{"formula": "WTi₃O₈", "sg": "P2/m", "case": "neutral Ti vacancy (V_Ti) (site 2 of 2), 24-atom supercell, elemental reference states", "xc": "r²SCAN", "remark": "doubtful", "formation energy [eV]": 6.46}